When a Zr atom (bonded to 6 O at 2.03 to 2.44 Å; 2.1 Å from the defect's centre; 4.8 Å into the amorphous Hf0.5Zr0.5O2 from the other interface) at an O vacancy (charge 0; 5.6 Å into the amorphous Hf0.5Zr0.5O2 from the interface) in a stack of a-Hf0.5Zr0.5O2/a-SiO2 stack is calculated with r²SCAN ΔSCF on HSE06 geometries (remark: atoms' shifts narrowly missed their lab check; one small model of the interface; includes a wider rearrangement of the stack), the Zr 3d chemical shift from the average binding energy in the bulk-like region of the amorphous Hf0.5Zr0.5O2 in the absence of the defect is -1.61 eV.
We ran PBEsol ΔSCF on r²SCAN geometries on the O self-interstitial adjacent to a Zr-for-La substitution (O_{i}–Zr_{La}) in hexagonal La2O3 (charge +1, on the O site with 6 La at 2.73 Å, atom: Zr with 6 O at 2.08 to 2.27 Å, part of the defect) (remark: such values missed their lab check, which had only other elements) and found that its Zr 3d core-level binding energy shift relative to substitutional Zr on the La site in charge state +1 is -0.04 eV.
We ran r²SCAN ΔSCF on HSE06 geometries on a Zr atom (bonded to 5 O at 2.01 to 2.12 Å; 3.6 Å from the defect's centre; 0.8 Å into the amorphous ZrO2 from the interface) at an O vacancy (charge +2; 4.1 Å into the amorphous ZrO2 from the interface) in a stack of a-ZrO2/a-Al2O3 stack (remark: atoms' shifts narrowly missed their lab check; one small model of the interface; includes a wider rearrangement of the stack) and found that its EB(Zr 3d, with defect) − EB(Zr 3d, same atom without defect) is 0.64 eV.
When a Ti-for-Hf substitution adjacent to a C-for-O substitution (Ti_{Hf}–C_{O}) in ZrHfO4 (Pc, #7) (polar orthorhombic phase, Hf and Zr in alternate (001) planes, charge -2, on the O site with 2 Hf at 2.12 to 2.24 Å and 2 Zr at 2.15 to 2.26 Å, atom: Zr with 6 O at 2.09 to 2.27 Å and 1 C at 2.16 Å, 2.2 Å from the defect) is calculated with r²SCAN ΔSCF (remark: such values missed their lab check, which had only other elements), the Zr 3d binding energy shift with respect to the pristine bulk is -1.35 eV, the initial-state contribution to the Zr 3d core-level shift relative to the perfect crystal is -0.96 eV and the core-hole screening component of the zirconium 3d XPS chemical shift vs. the defect-free crystal is -0.39 eV.
We ran PBEsol ΔSCF on r²SCAN geometries on a Zr atom (bonded to 4 O at 1.92 to 2.10 Å, 1 Cl at 2.61 Å and 1 N at 2.87 Å; bonded to the added Cl; 2.8 Å into the monoclinic ZrO2(010) from the electrode's outer plane) at Cl on O's site (2.3 Å into the monoclinic ZrO2(010) from the electrode's outer plane) in a stack of monoclinic ZrO2(010) between TiN(001) electrodes (remark: atoms' shifts narrowly missed their lab check; one small model of the interface; the stack has a lower, rebuilt form; includes a wider rearrangement of the stack; the stack's own moments are left out; without the defect, a final state screened by an electron from the metal, up to 1 eV under the poorly screened one; a final state screened by an electron from the metal, up to 1 eV under the poorly screened one) and found that its EB(Zr 3d, with defect) − EB(Zr 3d, same atom without defect) is 0.38 eV, its initial-state part of the defect-induced Zr 3d BE shift (same atom, with vs. without the defect) is 0.65 eV and its final-state relaxation contribution to the Zr 3d BE shift vs. the same atom with no defect is -0.27 eV.
We ran r²SCAN ΔSCF on a Zr-for-Sc substitution adjacent to a Zr-for-Sc substitution (Zr_{Sc}–Zr_{Sc}) in cubic Sc2O3 (charge -2, on the Sc site with 6 O at 2.08 to 2.16 Å, atom: Zr with 6 O at 2.04 to 2.46 Å, part of the defect) (remark: such values missed their lab check, which had only other elements; less sure, as charge may have moved towards the hole) and found that its Zr 3d core-level binding energy shift relative to substitutional Zr on the Sc site in charge state +1 is -3.02 eV and its final-state contribution to the Zr 3d core-level shift relative to Zr on the Sc site in charge state +1 is -1.24 eV.
When a Zr atom (bonded to 7 O at 1.97 to 2.55 Å; 2.8 Å from the defect's centre; 2.9 Å into the amorphous ZrO2 from the interface) at interstitial H (charge +1; 4.6 Å into the amorphous ZrO2 from the interface) in a stack of amorphous ZrO2 on amorphous SiO2 is calculated with PBEsol ΔSCF on HSE06 geometries (remark: atoms' shifts narrowly missed their lab check; one small model of the interface), the Zr 3d chemical shift from the average binding energy in the bulk-like region of the amorphous ZrO2 in the absence of the defect is 0.12 eV, the Zr 3d ΔBE (initial-state part, ref. mean BE inside a-ZrO2 without the defect) is 0.06 eV and the Zr 3d binding energy shift arising from final-state effects, relative to the average line inside the amorphous ZrO2 in the absence of the defect is 0.06 eV.
We ran HSE06 ΔSCF on r²SCAN geometries on Ge on Zr's site next to N on O's site in monoclinic ZrO2 (P21/c) (charge +1, on the O site with 3 Zr at 2.05 to 2.16 Å, atom: Zr with 6 O at 2.03 to 2.30 Å and 1 N at 2.26 Å, 2.3 Å from the defect) (remark: such values missed their lab check, which had only other elements) and found that its Zr 3d binding energy shift with respect to the pristine bulk is 0.11 eV.
When a missing Y atom adjacent to a Zr-for-Y substitution (v_{Y}–Zr_{Y}) in cubic Y2O3 (charge -2, on the Y site with 6 O at 2.28 Å and the Y site with 6 O at 2.25 to 2.33 Å, atom: Zr with 6 O at 1.99 to 2.29 Å, part of the defect) is calculated with HSE06 ΔSCF on r²SCAN geometries (remark: such values missed their lab check, which had only other elements), the Zr 3d core-level binding energy shift relative to substitutional Zr on the Y site in charge state +1 is -1.11 eV.